Calculated properties

triclinic Ag3Te6BrCl2 [#1] (at 6 GPa) was studied in LDA (remark: doubtful: the average over energy may be far from the value at the Fermi level itself, and can even change the other way), where its density of electronic states g(E) within roughly 0.4 eV on either side of the Fermi level equals 0.242 states/eV per atom. Within SevenNet-0 (machine-learned potential), RuCo7 [Pmmm] is found to have a GH of 55.90 GPa, an E_Hill of 152.3 GPa, an isotropic Poisson ratio (VRH) of 0.362, a longitudinal wave velocity of the polycrystalline aggregate of 5.204 km/s, an isotropic aggregate VS of 2.417 km/s and a Debye temperature from elastic constants of 362.9 K. orthorhombic V5C6 [#65] was studied in r²SCAN, where its atomic volume equals 9 Å³/atom. Within GGA-PBEsol, cubic Ba2SrScO6 [#225] (at 6 GPa) is found to have an atomic volume of 15 Å³/atom. tetragonal CO2 [#136] (at 1 GPa) was studied in revTPSS (remark: doubtful), where its mh* (harmonic average over directions) equals 3.043 m0. Within HSE, MgNa2SnS4 [I-4] (on the lattice of MgNa2SnSe4) (remark: doubtful: it relaxed to a cell whose proportions differ from the given one's by over 8%) is found to have a computed smallest valence-to-conduction band gap at the same k-point of 3.238 eV, a mh* (harmonic average over directions) of 0.922 m0, a GH of 11.78 GPa, an E_Hill of 28.50 GPa, a single-crystal elastic constant C11 of 35.26 GPa and a single-crystal elastic constant C12 of 4.50 GPa. Bi2SSe2 [C2/m] was studied in CAM-B3LYP, where its computed smallest valence-to-conduction band gap at the same k-point equals 3.366 eV. SrNi2SiGe [I4mm] was studied in MACE-MPA-0 (machine-learned potential), where its single-crystal elastic constant C44 equals 45.93 GPa, its isotropic Poisson ratio (VRH) equals 0.232, its longitudinal wave velocity of the polycrystalline aggregate equals 4.470 km/s, its isotropic aggregate VS equals 2.640 km/s and its Debye temperature from elastic constants equals 335.5 K. rhombohedral MgHg2ZnTe4 [#160] (ordered, space group R3m, 30% unlike pairs) was studied in HSE, where its computed E_gap equals 0.8 eV. Within r²SCAN, Zr2WRu3Si3 [Amm2] (+3% biaxial strain in the (001) plane) is found to have an atomic volume of 16 Å³/atom. CClAs [I4mm] (at 1.5 GPa) was studied in HSE06+D3, where its CBM effective mass equals 0.83 m0. tetragonal Lu2AsBi [#129] was studied in LDA (remark: doubtful: it includes the strain energy of another functional's geometry), where its enthalpy of formation equals -0.6 eV/atom.